Q: What does PET-OMAD-S (machine-learned potential) give for CsKH2 [P4/mmm] (remark: doubtful: the cell and its end members may not have kept one structure)?
A: The ΔE_mix vs. Fm-3m KH and Fm-3m CsH is 32.18 meV atom⁻¹.